DFT results

- reaction of the HF₂⁻ anion with Si(OH)₃–Ge(GeH₃)₃ (model compound for SiGe) that cleaves the Si–Ge linkage in water, associative pathway, 3 additional explicit waters, etchant concentration 1 mol/L: LC-ωPBE-D3(BJ)/SMD//B3LYP-D4 (remark: this method missed its lab check; ωB97M-V's barriers for Ge and SiGe are far above those from measured etch rates) Gibbs free energy barrier at 25 °C (largest rise from the reactants or any preceding minimum) 58.0 kJ mol⁻¹, log10 k (Eyring, per bond, k in s⁻¹, 25 °C, 1 M etchant) 2.6
- aqueous reaction Y(OH)₂(H₂O)-OSi(OH)₃ + H₃PO₄ (Y–O cleavage, Y silicate cluster model), 1 M etchant, 3 extra explicit solvent waters, competing path to the lowest found, bond from metal to incoming group forms first: LC-ωPBE-D3(BJ)/SMD//B3LYP-D4 (remark: this method missed its lab check; the metal has fewer neighbors than in many solids, so may react far more easily than its film; the metal may hold too few waters; ωB97M-V's barriers on metals are below measured ones; forms with a further bridge, which can be much lower, were left out) Gibbs free energy barrier at 25 °C (largest rise from the reactants or any preceding minimum) 44.7 kJ mol⁻¹
- reaction of HF with YCl₂(H₂O)–OY(OH)₂(H₂O) (model compound for Y₂O₃) that cleaves the Y–O linkage in aqueous solution, 1 M etchant, 3 extra explicit solvent waters, competing path to the lowest found, bond from metal to incoming group forms first: LC-ωPBE-D3(BJ)/SMD//B3LYP-D4 (remark: this method missed its lab check; the metal has fewer neighbors than in many solids, so may react far more easily than its film; the metal may hold too few waters; ωB97M-V's barriers on metals are below measured ones; forms with a further bridge, which can be much lower, were left out) Gibbs free energy barrier at 25 °C (largest rise from the reactants or any preceding minimum) 57.0 kJ mol⁻¹
- aqueous cleavage of the Si-O bond of Si(OH)3-OSO2OH (a cluster model of SiO2 in sulfuric acid) by HO2⁻ (keeping its O-O bond), associative pathway, 3 additional explicit waters, etchant concentration 1 mol/L: r2SCAN-D4/SMD//B3LYP-D4 (remark: this method missed its lab check) Gibbs free energy barrier at 25 °C (largest rise from the reactants or any preceding minimum) 43.5 kJ mol⁻¹, log10 k (Eyring, per bond, k in s⁻¹, 25 °C, 1 M etchant) 5.2
- aqueous HF + H₃PO₄ etch step that breaks the Si-O bond of the SiO₂ model cluster Si(OH)F₂-OSi(OH)₃, 3 additional explicit water molecules, 1 M preassociated etchant, associative pathway: LC-ωPBE-D3(BJ)/SMD//B3LYP-D4 (remark: this method missed its lab check) Gibbs free energy barrier at 25 °C (largest rise from the reactants or any preceding minimum) 41.5 kJ mol⁻¹, log10 of the pseudo-first-order Eyring rate constant per bond in s⁻¹ at 25 °C and 1 mol/L preassociated etchant 5.5
- Si–N bond-breaking reaction between HF₂⁻ and a cluster mimicking silicon nitride (Si(NH₂)₃-NH₂) under aqueous conditions, explicit solvation +1 H₂O, etchant 1 mol·L⁻¹, associative alternative to the lowest path located: PBE0-D3(BJ)/SMD//B3LYP-D4 (remark: this method missed its lab check; with so few waters the barrier may be far off; ωB97M-V's Si-N barriers are far below those from measured etch rates) Gibbs free energy barrier at 25 °C (largest rise from the reactants or any preceding minimum) 62.5 kJ mol⁻¹
- aqueous oxidation of the Si-H bond of Si(SiH₃)(OH)₂-H (a cluster model of silicon) by peracetic acid with HF, explicit solvation +3 H2O, 1 M etchant, components pre-bound, alternative to the lowest path located, one-step oxidation: ωB97M-V/C-PCM//B3LYP-D4 (remark: this method missed its lab check; probably too high, as this functional overestimates saddles with a long O-O bond) Gibbs free energy barrier at 25 °C (largest rise from the reactants or any preceding minimum) 140.5 kJ mol⁻¹
- the aqueous cleavage of the Si-Si bond of Si(SiH3)F2-SiH3 (a cluster model of silicon) by F⁻, 1 further explicit water, etchant at 1 mol/L, associative path: PBE0-D3(BJ)/SMD//B3LYP-D4 (remark: this method missed its lab check; rough, as its top isn't a saddle; with so few waters the barrier may be far off) Gibbs free energy barrier at 25 °C (largest rise from the reactants or any preceding minimum) 67.7 kJ mol⁻¹, log10 k (Eyring, per bond, k in s⁻¹, 25 °C, 1 M etchant) 0.9
- Si-O bond cleavage in Si(OH)₂-O of ring Si(OH)₂O(SiH₂O)₃ by HF in water (SiO₂ cluster model), 3 additional explicit H₂O, etchant at 1 mol L⁻¹, alternative pathway (associative) rather than the lowest found: PBE0-D3(BJ)/SMD//B3LYP-D4 (remark: this method missed its lab check) Gibbs free energy barrier at 25 °C (largest rise from the reactants or any preceding minimum) 58.0 kJ mol⁻¹
- cleavage of the Si–Cl bond in Si(SiH₃)₃–Cl (a cluster model of halogen-etched silicon) by HF in aqueous solution, 4 extra explicit H2O, [etchant] = 1 M, direct, adduct-free alternative to the lowest pathway found: ωB97M-V/SMD//B3LYP-D4 (remark: this method missed its lab check) Gibbs free energy barrier at 25 °C (largest rise from the reactants or any preceding minimum) 36.6 kJ mol⁻¹
- the aqueous cleavage of the Si-H bond of Si(SiH3)3-H (a cluster model of silicon) by OH⁻, 6 further explicit waters, etchant at 1 mol/L, an alternative to the lowest path found, associative path: r2SCAN-D4/SMD//B3LYP-D4 (remark: this method missed its lab check) Gibbs free energy barrier at 25 °C (largest rise from the reactants or any preceding minimum) 80.1 kJ mol⁻¹
- aqueous cleavage of the Si-C bond of SiF3-CH=CH2 (a cluster model of a low-k film, as made or after a plasma) by acid hydrolysis with H3O⁺, 3 additional explicit H₂O, etchant at 1 mol L⁻¹, alternative pathway (associative) rather than the lowest found: r2SCAN-D4/SMD//B3LYP-D4 (remark: this method missed its lab check; probably too high, as the hydronium must stay beside the bond) Gibbs free energy barrier at 25 °C (largest rise from the reactants or any preceding minimum) 126.1 kJ mol⁻¹